[DD-PBE0 on HSE06 geometries] monoclinic HfO2 (P21/c), N on O's site next to interstitial F, charge -1, spin 1/2, on the O site with 3 Hf at a mean 2.08 Å, about C1 symmetry, nucleus: Hf with 7 O at 2.04 to 2.25 Å, 4.37 Å from the atom with the most spin (remark: this charge is never the stable one; the isotropic part lacks core polarization): isotropic ¹⁷⁷Hf hyperfine coupling a = 7.87 MHz, axial ¹⁷⁷Hf hyperfine coupling b (A∥ = a + 2b) = 1.10 MHz
[RPBE + Boltzmann transport with electron-phonon scattering] CsCl-type RhGa (remark: the same calculation in r2SCAN missed its lab check): phonon-limited resistivity at 295 K = 14.5 μΩ cm, electron mean free path at 295 K, as ρλ over the phonon-limited resistivity = 9.86 nm
[DFT-HSE06] wurtzite AlN with Cr on 4.17% of the cation sites, stress-free, one quasi-random Al46Cr2N48 cell, single domain (remark: the same calculation in r2SCAN+rVV10 missed its lab check): piezoelectric constant d33 = 6.3 pm/V, piezoelectric constant d31 = -2.5 pm/V, piezoelectric constant d15 = -2.3 pm/V, piezoelectric constant d33,f of a clamped film (along c) = 4.65 pm/V
[HSE06 on r2SCAN+rVV10 geometries] Nb_Li point defect in R3c LiTaO3, located at the 180° domain wall with wall plane (11-20), on the Y wall with the defect in charge state +4 at (0.25, 0.25, 0.25) of the paraelectric parent's rhombohedral cell, one defect every 81 Å² of wall (remark: not checked against measurements; the periodic cell distorts the wall's potential step; uncorrected for its images' field, which can attract the wall): barrier for the wall to step through the defect (easier direction) = 1.173 eV, barrier for the wall to step through the defect (harder direction) = 1.187 eV, highest overall climb for the wall to pass the defect (easier direction) = 1.187 eV, highest overall climb for the wall to pass the defect (harder direction) = 1.215 eV
[DD-PBE0] one added water molecule (whole or as two hydroxyls) in amorphous Ga-Zn oxide (Ga:Zn = 1:2), at a site beside a void where it rests at charge 0 as two hydroxyls, with O bonded to Ga at 1.92 Å, Zn at 2.13 Å, Zn at 2.16 Å, and O bonded to Ga at 1.86 Å, Zn at 2.16 Å (remark: a learned potential made the glass; not checked against measurements, and a related check on crystals missed; one site in one model): energy as two hydroxyls less that as the whole molecule = -0.14 eV
[r2SCAN+rVV10] ZrB2/o-Hf0.5Zr0.5O2/ZrB2 stack in short circuit ((001)-oriented Pca2_1 film, Zr-terminated (0001) electrodes), 8 cation planes thick, ordered alloy, AlB2-type ZrB2 strained to fit the film, abrupt single-domain model, polarization counted from cubic fluorite, at the interface that the polarization points away from (remark: not checked against measurements; the film became distorted at an interface): distance from the film's outermost cations to the electrode's first plane = 2.96 Å, buckling of the electrode's first plane = 0.17 Å, Bader charge of the nearer half of the electrode = 6.01 e/nm², mean Bader charge of the film's outermost O = -1.41 e, greatest height of the film's O beyond its outermost cations = 1.60 Å
[B2GP-PLYP-D3(BJ)//ωB97X-D3(BJ)] gas-phase ion-pair formation e⁻ + SiCl2(NMe2) → SiCl2⁻ + NMe2⁺ + e⁻ (remark: not checked against measurements; a ground state's spin is unsure; the ion is taken intact, though it has a lower isomer): thermochemical threshold energy at 0 K = 9.98 eV
[HSE06 (relaxed in HSE06)] substitutional Cl on the O site in amorphous In-Ga-O (In:Ga = 3:1), O site, first shell in the undefected cell: 2 Ga at 1.84, 1.98 Å + 2 In at 2.24, 2.43 Å (remark: a learned potential made the glass; not checked against measurements; one site in one model; includes a lasting rearrangement of the glass): transition level below conduction band (+1/-1) = -0.48 eV
[B3LYP-D4/C-PCM] the third transition state in the aqueous cleavage of the Ge-Si bond of Ge(SiH3)(OH)2-SiH3 (a cluster model of SiGe) by water, 3 further explicit waters, in pure water, associative path; at this point: 2 H transfers: Ge-Si distance (bond to the leaving group) = 4.111 Å, magnitude of the imaginary frequency = 984 cm-1
[r2SCAN + T-matrix and Boltzmann transport] carbon (Fd-3m), Sc at a substitutional site (Sc_C), charge state -1, free-carrier scattering neglected (remark: this method missed its lab check on dopants that give free carriers; may not be converged in the phonon mesh): threshold defect concentration (lowering the lattice thermal conductivity at 300 K by 10%) = 1.3e+18 cm⁻³, threshold defect concentration (lowering the lattice thermal conductivity at 300 K by 50%) = 1.7e+19 cm⁻³
[LAK on r2SCAN geometries] amorphous 2:1:1 indium-gallium-zinc oxide, O atom (bonded to 2 In, 1 Ga and 1 Zn; 3.13 Å from the defect) at an O vacancy holding two H (charge 0; as two H on metals; the missing O was bonded to 1 In, 1 Ga and 2 Zn; nearest metals In at 1.9 Å, Ga at 2.0 Å, Zn at 2.1 Å, Zn at 2.2 Å and Zn at 3.6 Å) (remark: such values missed their lab check; a learned potential made the glass): quadrupole coupling C_Q of ¹⁷O = -1.14 MHz
[optB88-vdW//r2SCAN+rVV10] Co (0001), bare, reaction [C4H9S]* + Hf(NMe2)4 → NMe2* + [C4H9S]Hf(NMe2)3 (Hf(NMe2)4 = tetrakis(dimethylamido)hafnium) at a full inhibitor layer of butanethiol (bound by BuSH → C4H9S* + ½ H2; 6.1 per nm²), in-plane cell area 1.47 nm² (remark: not checked against measurements; a surface atom is drawn up, over an unknown barrier; an inhibitor lifts off the surface, over an unknown barrier; from a constrained structure, not a true saddle): transition-state energy (relative to the separated reactants) = 3.69 eV, activation barrier (from the adsorbed state) = 4.39 eV
[r2SCAN-D4//ωB97X-D3(BJ)] CF3OCCF2 + F dissociation channel of the isolated CF3OCF=CF2 molecule, parent molecule: perfluoro(methyl vinyl ether) (remark: not checked against measurements): bond dissociation energy at 0 K = 5.12 eV
[DFT-r2SCAN] amorphous In-Ga-Zn oxide (In:Ga:Zn = 1:1:2), Zn atom (bonded to 4 O; 3.60 Å from the defect) at an O vacancy holding one H (charge +1; as H on metal; the missing O was bonded to 2 In and 2 Zn; nearest metals In at 1.9 Å, Zn at 2.5 Å, In at 2.6 Å, Zn at 3.0 Å and Zn at 3.4 Å) (remark: such values missed their lab check; a learned potential made the glass): quadrupole coupling C_Q of ⁶⁷Zn = 20.0 MHz, field-gradient asymmetry η = 0.32
[optB88-vdW//r2SCAN+rVV10] Mo (110), bare, reaction [C2H5O]* + HfCl4 → Cl* + [C2H5O]HfCl3 at a full inhibitor layer of ethanol (bound by EtOH → C2H5O* + ½ H2; 5.9 per nm²), in-plane cell area 1.54 nm² (remark: not checked against measurements): reaction energy (from the separated reactants to the adsorbed products) = -1.33 eV
[scalar-relativistic r2SCAN] free pair of neutral scandium and selenium atoms, unrestricted formalism, lowest electronic state obtained: expectation value of S² (1.2 Å apart) = 3.76, expectation value of S² (1.3 Å apart) = 3.76, expectation value of S² (1.4 Å apart) = 3.76, expectation value of S² (1.5 Å apart) = 0.76, expectation value of S² (1.6 Å apart) = 0.75, expectation value of S² (1.8 Å apart) = 0.75
[ωB97M-V//ωB97X-D3(BJ)] gas-phase dissociation VCl3(NMe2)⁺ → VCl2(NMe2) + Cl⁺ (remark: not checked against measurements; the double hybrid and the other functionals disagree): dissociation energy at 0 K = 7.68 eV
[r2SCAN+rVV10] wurtzite AlN with B on 6.25% of the cation sites, stress-free, one quasi-random Al45B3N48 cell: effective coordination number of Al = 4.0, mean bond length of Al = 1.884 Å, effective coordination number of B = 4.0, mean bond length of B = 1.664 Å, effective coordination number of N = 3.9, mean bond length of N = 1.860 Å
[r2SCAN-D4//PBE0-D3(BJ)] gas-phase reaction SiF3CH3 → CH3F + SiF2 (remark: not checked against measurements): reaction enthalpy at 298 K = 421.8 kJ/mol
[r2SCAN+rVV10] p(2×2)-O/Ir(111) (0.25 ML, fcc hollow), C atom (bonded to H and 2 C, and to Ir of the surface; one of 4 alike) of intact adsorbed aniline, coverage = 0.98/nm2 (remark: a bond of the surface opens): bond length C-H = 1.09 Å, bond length C-C = 1.47 Å, bond length C-Ir (to the surface) = 2.13 Å, height above the adsorbate-free surface's top heavy atom = 0.8 Å
[rev-vdW-DF2] α-quartz SiO2(0001) with 9.7 geminal silanols per nm², ordered monolayer of the silanetriol C11H26O3Si (O-H* + R-Si(OH)3 → O-Si(OH)2R* + H2O, R = undecyl) (remark: not checked against measurements; the silanes aren't cross-linked; a small difference, which magnifies errors; at one density or more, includes a rearrangement of the surface): reaction energy per added molecule (on going from 3.25 to 4.87 per nm², negative if favourable) = -1.3 eV
[HSE06 on r2SCAN geometries] amorphous BN (sp²-bonded) containing one interstitial Al atom, most stable site in each amorphous cell, cell-averaged (remark: not checked against measurements; the glass is a bond-switching model; a charge between them is left out, as it didn't stay on the guest; inside a band): transition level above valence band (+3/+1) = -0.11 eV
[B2GP-PLYP-D3(BJ)//ωB97X-D3(BJ)] the gas-phase dissociative ionization e⁻ + CuCl(NH2) → CuCl⁺ + NH2 + 2 e⁻ (remark: not checked against measurements; the double hybrid and the other functionals disagree): thermochemical threshold energy at 0 K = 11.62 eV
[HSE06-D3(BJ)//r2SCAN+rVV10 with a CCSD(T) cluster correction] Si0.5Ge0.5(100) (2×1) reconstruction with one H on each atom of the dimers, etch step (*Ge)2(*SiH)GeH + CH3(g) → (*Ge)2(*SiH)Ge• + CH4(g) (CH3• taking H), 1.22 nm² slab cell (remark: this method missed its lab check on barriers; no saddle was found; one random arrangement of the alloy; semilocal DFT tends to lower or remove radicals' barriers): overall barrier (largest rise from any state to a later one, desorption included) = 0.16 eV
[PBE0-D3(BJ)] gaseous GaCl2(NHEt): Ga-Cl distance (centre to ligand) = 2.117 Å, Ga-N distance (centre to ligand) = 1.782 Å, intrinsic atomic orbital charge on the central Ga = 0.88 e, Bader charge on the central Ga = 1.63 e
[ωB97M-V//PBE0-D3(BJ)] gaseous Ir(dmamp)3, dmamp: 1-dimethylamino-2-methyl-2-propoxo: ground-state spin multiplicity = 1
[DFT-r2SCAN] Σ57 [1-10] symmetric tilt grain boundary on the (445) plane of body-centred cubic W (remark: not checked against measurements): work of separation to the crystal's plain, relaxed faces = 5.10 J/m², work of cleaving the perfect crystal on the boundary's planes = 7.80 J/m²
[ωB97X-D3(BJ)] gaseous CF3CH=CHCF3⁺, doublet, cation of: (E)-1,1,1,4,4,4-hexafluoro-2-butene: zero-point energy = 1.661 eV
[r2SCAN+rVV10//rev-vdW-DF2] Ta(NH)(ads) on nitrogen-terminated ε-TaN(10-11) (remark: the same calculation in rev-vdW-DF2 missed its lab check): formation energy (against Ta(s), NH3(g) and H2(g)) = -0.52 eV
[HISS] vacant N site near the junction of Si4O5N2 with the (001) surface of Si, depth 4.1 Å in a-Si4O5N2 from interface 1, site with 3 Si bonds, Fermi level at the Si valence-band maximum, referenced to N2 molecules (remark: one site in one model; the defect moves or rebonds away from this site; includes a wider rearrangement of the stack; not checked against measurements): formation energy (charge +1) = 4.02 eV
[DFT-r2SCAN] B-doped 3C-SiC (F-43m) with 3.12% of the C sites substituted (1.5×10²¹ cm⁻³), neutral dopants arranged periodically, cell fixed to the undoped r2SCAN cell (remark: not checked against measurements): change from spin-orbit coupling in the Fermi level's depth in the band (undoped host with as many holes in rigid bands) = 0.005 eV
[LAK on r2SCAN geometries] amorphous In-Ga-Zn oxide (In:Ga:Zn = 1:3:6), H atom (neighbours Ga at 1.61 Å (which has 4 O), Zn at 1.81 Å (4 O); nearest O at 2.32 and 2.48 Å) at an O vacancy holding one H (charge 0; as H on metal; the missing O was bonded to 1 Ga and 3 Zn; nearest metals Zn at 1.5 Å, Ga at 2.1 Å, Zn at 2.6 Å, Zn at 3.1 Å and Ga at 3.2 Å) (remark: not checked against measurements; a learned potential made the glass; this form is never the stable one in HSE06): isotropic ¹H hyperfine coupling = 7.4 MHz, principal ¹H hyperfine value (smallest in size) = 6.1 MHz, principal ¹H hyperfine value (middle in size) = 6.5 MHz, principal ¹H hyperfine value (largest in size) = 9.5 MHz